Task: estimate the DFT-HSE06 result for tetragonal BiSnAg (100) (I4mm) (t_film = 5.0 Å).
Answer: electron work function 3.83 eV

Task: estimate the DFT-PBEsol result for orthorhombic Cu₄Pt₂Co (010) (Immm) (t_film = 5.4 Å).
Answer: electron work function 5.01 eV

Q: What does DFT (LDA) give for monoclinic AgTeI (010) (C2/m) (t_film = 8.4 Å)?
A: The electron work function is 5.38 eV.

Task: estimate the r2SCAN+D3(BJ)-ATM result for tetragonal Sn₃ZnMg₄ (110) (P4/mmm) (t_film = 4.5 Å) (remark: doubtful).
Answer: electron work function 3.85 eV

Task: estimate the AM05 result for rhombohedral AuMg₂Ba (11-20) (R3m) (t_film = 4.8 Å).
Answer: electron work function 1.67 eV

Q: What does DFT-PBEsol give for orthorhombic IrSr₂Ge (110) (Amm2) (t_film = 9.5 Å)?
A: The electron work function is 3.06 eV.

Task: estimate the DFT-HSE06 result for tetragonal Al₅Ni₂TaTi₂ (101) (P4/mbm) (t_film = 5.3 Å).
Answer: electron work function 4.29 eV

Q: What does MS1 give for a slab model of the (11-20) surface of PtSrAs (thickness: approx. 11 Å, indexing: ordered cell)?
A: The electron work function is 3.68 eV.

Q: What does vdW-DF2 give for the (10-10) surface of Ca3Ag3As2Sb (P-62m) (6.2 Å film)?
A: The electron work function is 3.18 eV.

Task: estimate the DFT-PBEsol result for a slab model of the (101) surface of La₂CaO₂ (film thickness ~12 Å, plane indexed on the ordered lattice, Nd replacing the outermost La atoms).
Answer: electron work function 2.27 eV

Q: What does r2SCAN+D3(BJ) give for hexagonal AlCu₃Nb₂ (10-10) (P6₃/mmc) (t_film = 12.8 Å)?
A: The electron work function is 3.98 eV.

Task: estimate the DFT-HSE06 result for rhombohedral SnZn₃Y₄ (10-10) (R-3m) (t_film = 4.4 Å).
Answer: electron work function 3.27 eV